First-principles data

the elementary step SiH2Cl2* → SiH2Cl* + Cl* on CoSi2(111) (Si termination) with PF3 pre-adsorbed at 1.8 per nm² (1.12 nm² cell) was studied in optB88-vdW//rev-vdW-DF2 (remark: the same calculation in rev-vdW-DF2 missed its lab check on clean surfaces' barriers; it binds differently on the clean surface), where its energy of the transition state less that on the clean surface, both relative to the gas equals -0.17 eV.
the reaction Ru(Me-amd)2(CO)2* → Ru(CH3NC(CH3)NCH2)(Me-amd)(CO)2* + H* on Ru(0001) precovered with 5.7 NH per nm² (1.59 nm² cell, Me-amd: N,N'-dimethylacetamidinate) was studied in r2SCAN+rVV10//rev-vdW-DF2 (remark: the same calculation in rev-vdW-DF2 missed its lab check on clean surfaces' barriers; the clean surface was searched harder than the layer), where its energy of the transition state less that on the clean surface, both relative to the gas equals 1.42 eV.
the elementary step AlH(CH3)2* → Al(CH3)2* + H* on Al3Ti(110) (Al termination) with CH3CH(CH3)O pre-adsorbed at 3.6 per nm² (1.4 nm² cell) was studied in optB88-vdW//rev-vdW-DF2 (remark: the same calculation in rev-vdW-DF2 missed its lab check on clean surfaces' barriers; the layer rearranges into a higher form than its reference, and a lower one may exist; the barrier may be too low, as DFT didn't follow the whole path; it binds differently on the clean surface), where its energy of the transition state less that on the clean surface, both relative to the gas equals 1.02 eV.
the reaction N2O* → N2* + O* on Rh(111) precovered with 9.9 O per nm² (1.01 nm² cell) was studied in rev-vdW-DF2 (remark: this method missed its lab check on clean surfaces' barriers; the barrier may be far too high, as the path may not begin at the reactant's lowest pose; the layer rearranges into a higher form than its reference, and a lower one may exist; the search may have missed a lower arrangement of the layer; it binds differently on the clean surface), where its energy of the transition state less that on the clean surface, both relative to the gas equals 1.24 eV.